DFT results

RPBE+D3 run on hexagonal zinc telluride(10-10) surface (P6_3mc), 15.1 Å film finished: electron affinity (EA) = 3.52 eV [observed: ZnTe (cubic, F-43m): electron affinity = 3.5 eV]
DFT-LDA run on MoSiC2 (P63mc), (11-20) surface, 6.1 Å film finished: electron affinity (EA) = 5.00 eV
GGA-PBEsol run on ferroelectric LiNbO3 (R3c), (11-20) surface, 7.6 Å film finished: electron affinity (EA) = 4.39 eV [observed: LiNbO3 (R3c): electron affinity = 1.5 eV]
GGA-PBE run on RbKLa2Mg4O8 (I4/mmm) (remark: doubtful: it includes the strain energy of another functional's geometry) finished: alloy formation enthalpy from the P4/mmm parent compounds KLaMg2O4 and RbLaMg2O4 = 2.575 meV/atom